Compound & Symmetry & Theory & Remark & Result \\
\hline
Ag4Ir4O13 & F-43m & DFT (r2SCAN) & the magnetic order is undecided & maximum atomic magnetic moment μ_max 0.21 Bohr magnetons; μ_0M_s 0.01 T; modulus of the electron spin polarization P(EF) 23 %; energy advantage of parallel spin alignment over the best alternative arrangement -1 meV per magnetic atom \\
Y2Pd & I4/mmm & DFT (r2SCAN) & the magnetic order is undecided & maximum atomic magnetic moment μ_max 0.23 Bohr magnetons; μ_0M_s 0.17 T; modulus of the electron spin polarization P(EF) 9 %; energy advantage of parallel spin alignment over the best alternative arrangement 3 meV per magnetic atom \\
Sc4Nb2C5 & P-3m1 & DFT (r2SCAN) & the magnetic order is undecided & maximum atomic magnetic moment μ_max 0.25 Bohr magnetons; μ_0M_s 0.03 T; modulus of the electron spin polarization P(EF) 34 %; energy advantage of parallel spin alignment over the best alternative arrangement 0.0 meV per magnetic atom \\
NiMo2O7 & P-1 & hybrid DFT (HSE06) & - & maximum atomic magnetic moment μ_max 1.70 Bohr magnetons; μ_0M_s 0.00 T; energy advantage of parallel spin alignment over the best alternative arrangement -6 meV per magnetic atom \\